Computed values

[ωB97M-V//ωB97X-D3(BJ)] gas-phase ion-pair formation e⁻ + MgCp(CF3) → Mg(CF3)⁺ + Cp⁻ + e⁻ (remark: not checked against measurements): thermochemical threshold energy at 0 K = 9.34 eV
[PBEsol on HSE06 geometries] diamond cubic Si in Fd-3m, Pt on Si's site next to Se on Si's site, charge 0, spin 1, about C3v symmetry, nucleus: Si with 1 Pt at 2.32 Å and 3 Si at 2.34 to 2.36 Å, 2.32 Å from the atom with the most spin, mean of 3 alike (remark: the ground state is unsure; a mean over unlike nuclei or directions; not a gapped ground state in this method; sensitive to the k-mesh; rough, as it's sensitive to the k-mesh; the isotropic part lacks core polarization): isotropic ²⁹Si hyperfine coupling a = -18.7 MHz, axial ²⁹Si hyperfine coupling b (A∥ = a + 2b) = -4.31 MHz